A Sc dopant on an Al site in alpha-aluminium oxide (charge -1, spin 1/2, about C1 symmetry, nucleus: Al with 6 O at 1.84 to 2.00 Å, 2.84 Å from the atom with the most spin, mean of 2 alike) was studied in DFT-HSE06 (remark: the isotropic part lacks core polarization), where its isotropic component of the aluminum-27 hyperfine interaction equals 8.09 MHz and its ²⁷Al dipolar hyperfine coupling b (A∥ = a_iso + 2b) equals 0.60 MHz.
The B-Ca pair (B_Al–Ca_Al) in wurtzite aluminium nitride (charge +1, spin 1, about C1 symmetry, nucleus: Al with 4 N at 1.86 to 1.91 Å, 4.52 Å from the atom with the most spin) was studied in PBEsol on HSE06 geometries (remark: the isotropic part lacks core polarization), where its isotropic component of the aluminum-27 hyperfine interaction equals -9.99 MHz and its ²⁷Al dipolar hyperfine coupling b (A∥ = a_iso + 2b) equals 0.29 MHz.